Computed values

We ran r²SCAN on a neutral missing O atom (V_O) in sodium indium tungstate (NaInW2O8) (P2/c) and found that its vacancy-induced change in total magnetic moment is 0.00 μ_B.
We ran r²SCAN on a neutral missing Zn atom (V_Zn) in Y2PdZn (Amm2) and found that its vacancy-induced change in total magnetic moment is 0.00 μ_B.
When a neutral Te vacancy in BiSbTe3 (R3m) is calculated with r²SCAN+rVV10, the vacancy-induced change in total magnetic moment is 0.00 μ_B.
We ran r²SCAN on a neutral Zn vacancy in Ba3RhZn3 (Cmcm) and found that its vacancy-induced change in total magnetic moment is 0.97 μ_B.
When a neutral Se vacancy in Dy4Se7 (Pc) is calculated with r²SCAN (remark: 4f moments left out), the vacancy-induced change in total magnetic moment is 0.00 μ_B.
We ran r²SCAN on a neutral missing Zn atom (V_Zn) in CaZn2P2 (P-3m1) and found that its vacancy-induced change in total magnetic moment is 0.00 μ_B.
When a neutral Te vacancy in In2SnTe (Cmcm) is calculated with r²SCAN+rVV10, the vacancy-induced change in total magnetic moment is 0.00 μ_B.
When a neutral missing N atom (V_N) in Y4N2Se2S (C2/m) is calculated with r²SCAN, the vacancy-induced change in total magnetic moment is 0.00 μ_B.
We ran r²SCAN on a neutral missing Zn atom (V_Zn) in CaRhZn2 (Pnma) and found that its vacancy-induced change in total magnetic moment is 0.00 μ_B.
When a neutral missing Ni atom (V_Ni) in NiTeO4 (P2_1/c) is calculated with r²SCAN, the vacancy-induced change in total magnetic moment is 3.59 μ_B.
When a neutral missing Ga atom (V_Ga) in Mg2Ga2Se5 (P-3m1) is calculated with r²SCAN+rVV10, the vacancy-induced change in total magnetic moment is 1 μ_B.
When a neutral missing Zn atom (V_Zn) in ilmenite-type zinc metatitanate (R-3) is calculated with r²SCAN, the vacancy-induced change in total magnetic moment is 0.00 μ_B.
We ran r²SCAN on a neutral missing O atom (V_O) in Bi14Mo5O36 (C2) and found that its vacancy-induced change in total magnetic moment is 0.00 μ_B.
When a neutral O vacancy in scheelite-type CaMoO4 (I41/a) is calculated with r²SCAN, the vacancy-induced change in total magnetic moment is 0.00 μ_B.
We ran r²SCAN on a neutral missing In atom (V_In) in La2InN (Cmcm) and found that its vacancy-induced change in total magnetic moment is 0.00 μ_B.
We ran r²SCAN+rVV10 on a neutral missing Te atom (V_Te) in Ag2BeSnTe4 (I-42m) and found that its vacancy-induced change in total magnetic moment is 0.00 μ_B.